Simulation summary

Task: estimate the r2SCAN result for interstitial Li in alpha-quartz SiO2 [P3221] (charge +1) (remark: such values missed their lab check; the frozen core may make Si's shifts 10 to 20% too large).
Answer: initial-state Si 2p BE shift vs. the perfect crystal (avg. of 2 atoms, 2.6 Å from defect center) 1.27 eV, initial-state Si 2p BE shift vs. the perfect crystal (avg. of 2 atoms, 2.9 Å from defect center) 1.04 eV and initial-state Si 2p BE shift vs. the perfect crystal (avg. of 2 atoms, 3.2 Å from defect center) 1.02 eV

Task: estimate the scalar-relativistic r2SCAN result for an isolated pair of neutral Mn and As atoms (lowest electronic state found, positive if the As end is positive).
Answer: μ(R = 1.2 Å) 0.91 D, μ(R = 1.3 Å) -0.18 D, μ(R = 1.4 Å) -0.97 D, μ(R = 1.5 Å) -1.56 D, μ(R = 1.6 Å) -2.05 D and μ(R = 1.8 Å) -2.81 D

Task: estimate the B2GP-PLYP-D3(BJ)//ωB97X-D3(BJ) result for the Cr(CO)<sub>4</sub>⁻ + CO channel of dissociative attachment to Cr(CO)<sub>5</sub> in the gas phase (remark: not checked against measurements; spin-contaminated).
Answer: thermochemical threshold E<sub>th</sub>(0 K) 0.10 eV

Task: estimate the DD-RSH-CAM result for substitutional arsenic on the germanium site (As<sub>Ge</sub>) in tetragonal GeSi<sub>3</sub> [No. 115] (ordered phase of the alloy) (remark: a further charge may be stable; this method missed its lab check).
Answer: highest stable defect charge state 1 e and lowest value of q among the stable charge states 0.00 e

Q: What does r2SCAN+rVV10 with HSE06 band edges + a hydrogenic model with r2SCAN's band mass give for the lithium interstitial (Li<sub>i</sub>) in alpha-germanium(II) telluride [No. 160] (best-case growth conditions for incorporation, μ_Li = -1.77 eV with the elemental standard state as zero) (remark: a lower state may be missing; not checked against measurements)?
A: The E<sub>f</sub>(q = 0, E<sub>F</sub> = E<sub>VBM</sub>) is 1.67 eV.

Q: What does PBE0-D3(BJ)//ωB97X-D3(BJ) give for the fragmentation of gaseous TaCl<sub>4</sub>(NSi<sub>2</sub>H<sub>6</sub>) into TaCl<sub>4</sub> and NSi<sub>2</sub>H<sub>6</sub>⁻ upon electron capture (remark: not checked against measurements)?
A: The thermochemical threshold E<sub>th</sub>(0 K) is 0.98 eV.

Task: estimate the PBE0-D3(BJ)/SMD//B3LYP-D4 result for the aqueous oxidation of the Si-Si bond of Si(SiH3)3-SiH3 (a cluster model of silicon) by HO2⁻ (3 further explicit waters, etchant at 1 mol/L, multistep oxidation) (remark: this method missed its lab check; the change with temperature is unreliable).
Answer: log10 of the Eyring rate constant per bond (s⁻¹) at 80 °C and 1 M etchant 4.4

Task: estimate the ωB97M-V//ωB97X-D3(BJ) result for the gas-phase dissociation Ni(PF3)2⁻ → Ni(PF3) + PF3⁻ (remark: not checked against measurements; the double hybrid and the other functionals disagree).
Answer: dissociation energy (T = 0 K) 2.73 eV

Task: estimate the r2SCAN+rVV10 result for the etch step (*Si)SiF3 + H2O(g) → *SiH + SiF3(OH)(g) (H2O breaking the last Si-Si back bond; once the site has reacted with 2 F2) on Si(100)-2×1 with the dangling bond of every dimer atom saturated by one F (simulation cell of 1.18 nm²) (remark: its k-points omit Γ, so the gap may be too wide).
Answer: highest occupied level of the slab relative to the vacuum level before reaction -6.89 eV and vacuum-aligned LUMO level of the starting slab -5.26 eV

Task: estimate the r2SCAN result for a freestanding [111]-oriented nanowire, 1.22 nm in diameter, of cubic iridium [No. 225] (55 atoms/cell, 300 K, I ∥ wire axis) (remark: not checked against measurements).
Answer: ballistic conductance at E − E<sub>F</sub> = -0.2 eV 12.4 G₀, ballistic conductance at E − E<sub>F</sub> = -0.1 eV 9.42 G₀, ballistic conductance at E − E<sub>F</sub> = +0.1 eV 7.67 G₀ and ballistic conductance at E − E<sub>F</sub> = +0.2 eV 8.91 G₀

Task: estimate the BEEF-vdW on rev-vdW-DF2 geometries result for an ordered monolayer of the phosphonic acid C12H27O3P (R-PO(OH)2 → RPO3* + H2, R = dodecyl) on Au(111) (clean surface) (molecules packed at 3.43 per nm², 1 to a cell) (remark: not checked against measurements; without the herringbone reconstruction).
Answer: per-molecule reaction energy ΔE<sub>r</sub> (from the uncoated surface and gaseous reactant, ΔE<sub>r</sub> < 0 favorable) 0.83 eV and surface work function prior to functionalisation 5.37 eV

Q: What does LAK on r2SCAN geometries give for an O atom (bonded to 3 Ga at 1.83 to 2.06 Å) in amorphous In-Ga mixed oxide with a molar In-to-Ga ratio of 1:2 (pristine, quenched model 1) (remark: such values missed their lab check; a learned potential made the glass)?
A: The C_Q(¹⁷O) is 4.15 MHz.

Task: estimate the LDA on r2SCAN+rVV10 geometries result for a tetragonal PbTiO<sub>3</sub>(001) thin film (space group P4mm) with platinum (001) top and bottom electrodes shorted together (17 cation planes thick, ending in TiO2, fcc Pt strained to fit the film, abrupt single-domain model, with Hf in place of all the outermost cations at its top interface, at the bottom electrode) (remark: the same calculation in r2SCAN+rVV10 missed its lab check; a band edge may be pinned at the Fermi level; includes any change in the interface's bonding).
Answer: ΔΦ<sub>B</sub> for electrons (P away from electrode − P toward electrode) 0.54 eV

Q: What does LDA give for polar orthorhombic ZrO<sub>2</sub> (space group 29) with cation-site Lu at 12.5% and compensating O vacancies on 3.12% of the O sublattice (0 GPa, Zr<sub>28</sub>Lu<sub>4</sub>O<sub>62</sub> quasirandom supercell, single configuration, single domain, 1-axis on the long axis, 3-axis on the polarization vector as defined from cubic fluorite) (remark: not checked against measurements; the polar phase is strongly distorted; functionals disagree widely; the atoms moved further after the cell was relaxed, which leaves some stress)?
A: The d33,f (clamped film, along c) is 7.18 pm/V.

Q: What does r2SCAN give for tetragonal lanthanum aluminum germanide [No. 109] (structure optimized with r2SCAN)?
A: The a-axis ρ₀λ figure of merit in the constant-mean-free-path approximation is 103 ×10⁻¹⁶ Ω m², the ρ₀λ product along c (constant mean free path approximation) is 150 ×10⁻¹⁶ Ω m² and the product of bulk resistivity and electron mean free path ρ<sub>0λ</sub> (constant λ, conductivity averaged over directions) is 115 ×10⁻¹⁶ Ω m².

Task: estimate the r2SCAN result for Si diffusion in bulk bcc Mo (remark: this method missed its lab check).
Answer: Si–V pair migration energy (Mo sites) 1.37 eV

Q: What does ωB97X-D3(BJ) give for the activated complex in the gas-phase protolytic reaction between SiH<sub>2</sub>I<sub>2</sub> and CH<sub>3</sub>OH that yields SiHI<sub>2</sub>OCH<sub>3</sub> and H<sub>2</sub> (singlet reaction channel)?
A: The distance between the Si and H atoms of the bond being broken is 1.71 Å, the Mayer bond index of the breaking Si···H bond is 0.57, the distance between the H and O atoms of the bond being broken is 1.14 Å, the Mayer bond index of the breaking H···O bond is 0.49, the Si-O distance (forming bond) is 1.79 Å and the Si–O Mayer bond order (forming bond) is 0.77.

Task: estimate the r2SCAN result for polar orthorhombic (Pca21) Hf0.5Zr0.5O2 with Ti on 6.25% of the cation sites (clamped to the polar phase's (111) plane at -1% biaxial strain, in its own lowest orientation, one quasi-random Hf15Zr15Ti2O64 cell) (remark: not checked against measurements).
Answer: energy above the polar Pca2_1 film 0.0 meV per formula unit

Task: estimate the HSE06 result for interstitial O in amorphous In2O3 (at a site where it rests at charge 0 as a peroxide ion, with O bonded to In at 2.18 Å, In at 2.49 Å, In at 2.54 Å, and O bonded to In at 2.11 Å, In at 2.36 Å, In at 2.45 Å) (remark: a learned potential made the glass; not checked against measurements, and a related check on crystals missed; the RPA puts such levels lower in energy; one site in one model).
Answer: trap depth E<sub>c</sub> − E<sub>t</sub> (0/−2) 0.96 eV

Task: estimate the r2SCAN result for In2O3 (Ia-3) with Si on 6.25% of the In sites (1.9×10²¹ cm⁻³) (periodic array of neutral dopants, site beside 6 O, at the undoped r2SCAN lattice, site symmetry -3, no spin-orbit coupling) (remark: the same calculation in HSE06 missed its lab check; another form is close in energy, and other methods may prefer it).
Answer: calculated band gap change of the undoped host at the same electron concentration in a jellium background -0.041 eV, increase in the absorption threshold energy on adding the same number of electrons to the undoped host in jellium 1.685 eV, optical effective mass m*<sub>opt</sub> of the dopant-free host with as many extra electrons and a uniform neutralizing background 0.462 m_e and bare plasma energy of the jellium-doped host at the same electron density 2.39 eV

Q: What does r2SCAN give for a Ga atom (neighbours O at 1.83, 1.85 and 1.90 Å; nearest metal Zn at 2.87 Å; 1.69 Å from the defect) with the most spin in its sphere at an O vacancy (charge +1; the missing O was bonded to 1 In, 1 Ga and 1 Zn; nearest metals Ga at 1.7 Å, Zn at 1.9 Å, In at 2.3 Å, Ga at 2.8 Å and Ga at 3.3 Å) in low-density amorphous InGaZnO<sub>4</sub> (5.53 g/cm³) (remark: not checked against measurements; a learned potential made the glass; this method's Ga and In couplings were 30 to 70% too small in two measured radicals; the isotropic part lacks core polarization; this form is never the stable one in HSE06)?
A: The isotropic hyperfine coupling a<sub>iso</sub> of gallium-69 is 1586 MHz, the ⁶⁹Ga principal HFCC (smallest in magnitude) is 1521 MHz, the principal value of A(⁶⁹Ga) with the second-largest magnitude is 1522 MHz and the ⁶⁹Ga hyperfine tensor eigenvalue of greatest magnitude is 1717 MHz.

Q: What does harmonic transition-state theory on rev-vdW-DF2 give for the elementary step Al(N(CH<sub>3</sub>)<sub>2</sub>)3F* → Al(N(CH<sub>3</sub>)<sub>2</sub>)2F* + N(CH<sub>3</sub>)<sub>2</sub>* over the Al–Rh-terminated (110) surface of RhAl (remark: this method missed its lab check on barriers; DFT didn't follow the whole path)?
A: The log10 k<sub>f</sub>(200 °C) in s⁻¹ is 7.9, the log10 k<sub>f</sub>(300 °C) in s⁻¹ is 8.7, the log10 k<sub>f</sub>(400 °C) in s⁻¹ is 9.3 and the log10(k<sub>rev</sub>/s⁻¹) at 300 °C, per site at unit coverages is 3.7.

Q: What does r2SCAN give for Mg-Hf co-doped wurtzite GaN with 16.7% Mg and 16.7% Hf on the cation sites (single-domain (0001) epitaxial film, -2% biaxial strain, alloy modeled by one Ga<sub>32</sub>Mg<sub>8</sub>Hf<sub>8</sub>N<sub>48</sub> SQS) (remark: the same calculation in r2SCAN+rVV10 missed its lab check)?
A: The out-of-plane d<sub>33</sub>,f of a substrate-clamped film is 3.28 pm/V.

Q: What does HSE06 give for oxygen vacancy with 2 incorporated hydrogen atoms near the interface of amorphous Al<sub>2</sub>O<sub>3</sub> on amorphous InGaZnO<sub>4</sub> (depth in a-InGaZnO<sub>4</sub> = 1.6 Å, relative to interface 2) (remark: one site in one model; the passivant doesn't stay bonded at the defect; not checked against measurements)?
A: The E<sub>bind</sub>(2 H) referenced to free atoms, positive for binding, q = 0 for both initial and final states is 3.80 eV.

Q: What does transition-state theory on r2SCAN+rVV10 give for the reaction HfCpCl3 → Hf(C5H5)Cl2* + Cl* (HfCpCl3 = trichloro(cyclopentadienyl)hafnium) at a full inhibitor layer of butanethiol (bound by BuSH → C4H9S* + ½ H2; 6.1 per nm²) on bare Cu(111) (1.48 nm² cell, gas at 10 Pa) (remark: not checked against measurements; a surface atom is drawn up, over an unknown barrier; from a constrained structure, not a true saddle; its electronic state is in doubt; the final products' energy is unknown; with estimated vibrations)?
A: The log10(r<sub>net</sub> / s⁻¹) per site at 150 °C, competing reactions neglected is -43.1, the log10(r<sub>net</sub> / s⁻¹) per site at 250 °C, competing reactions neglected is -35.1 and the log10(r<sub>net</sub> / s⁻¹) per site at 350 °C, competing reactions neglected is -29.6.

Q: What does rev-vdW-DF2//r2SCAN+rVV10 give for adsorbed C<sub>2</sub>H<sub>5</sub> on hydroxylated alpha-Al<sub>2</sub>O<sub>3</sub>(0001), 15.3 bridging OH/nm² (coverage 0.73 × 10¹⁴ cm⁻², molecular state) (remark: not checked against measurements)?
A: The ΔE<sub>ads</sub> (negative means binding) is -0.29 eV.

Q: What does rev-vdW-DF2 give for AlCl3 adsorbed on the clean TiN(100) surface (coverage 0.86 × 10¹⁴ cm⁻², molecular state) (remark: the same calculation in r2SCAN+rVV10 missed its lab check; counts from the monomer, though the vapour can be largely dimers)?
A: The ΔE<sub>ads</sub> (negative means binding) is -2.64 eV.

Task: estimate the PBEsol on r2SCAN geometries result for Pt migration by the vacancy mechanism in TiAl3 [I4/mmm] (on Al's site, paired with a vacancy of Al, rich limits set by the pure elements or spontaneous vacancies, ignoring other compounds) (remark: the same calculation in r2SCAN missed its lab check; an upper bound; diffusion in real samples may be far faster).
Answer: activation energy of diffusion with equilibrium vacancies, Ti-rich 3.11 eV and activation energy of diffusion with equilibrium vacancies, Al-rich 3.65 eV

Q: What does RPBE + dilute-defect thermodynamics with r2SCAN vibrations give for Al vacancy in Al5W [P6322] (site of multiplicity 2 and symmetry 3.2, lowest such form found) (remark: the same calculation in r2SCAN missed its lab check on diffusion in compounds)?
A: The log10 of the equilibrium defect concentration per lattice site at 400 °C in the stoichiometric crystal is -10.8, the lg c<sub>d</sub> at thermal equilibrium, 400 °C, +0.2 at.% Al off stoichiometry, c<sub>d</sub> per lattice site is -11.9 and the lg c<sub>d</sub> at thermal equilibrium, 400 °C, +0.2 at.% W off stoichiometry, c<sub>d</sub> per lattice site is -9.3.

Q: What does r2SCAN-D4//PBE0-D3(BJ) give for the gas-phase reaction AlH2(NEtMe) → AlH2(NHMe) + C2H4 (remark: not checked against measurements)?
A: The enthalpy of reaction at 298 K is 80.8 kJ mol⁻¹.

Task: estimate the r2SCAN-D4/SMD//B3LYP-D4 with no outer waters result for the aqueous equilibrium [Ti(OH)4(H2O)2] + C4H6O4 ⇌ [Ti(C4H5O4)(OH)3(H2O)] + 2 H2O (ligand, in any protonation state: succinate) (remark: not checked against measurements, and ωB97M-V/SMD's mean absolute error on binding constants is 8.1 log units).
Answer: log10(K<sub>eq</sub>) at T = 25 °C 5.9

Task: estimate the detailed balance with unit sticking on r2SCAN+rVV10//rev-vdW-DF2 result for HCN on Si-terminated Mo<sub>3</sub>Si(110) (remark: the same calculation in rev-vdW-DF2 missed its lab check on binding energies).
Answer: log10 of the desorption rate constant in s⁻¹ at 200 °C 0.9, log10 of the desorption rate constant in s⁻¹ at 300 °C 3.8 and log10 of the desorption rate constant in s⁻¹ at 400 °C 5.8